Simulation summary

Within RPA@PBEsol//r2SCAN+rVV10, NH₃ adsorbed on α-cristobalite SiO₂(101) with 4.9 F per nm² (intact molecule, surface coverage 0.61 nm^-2) (remark: not checked against measurements) is found to have an E_ads (negative for stable adsorption) of -0.24 eV.